{"compound": "Ga3AlP2Sb2", "space_group": "Pmm2", "method": "MACE-MPA-0 (machine-learned potential)", "remark": "without LO-TO splitting", "highest-frequency Γ mode without LO–TO splitting [cm^-1]": 380}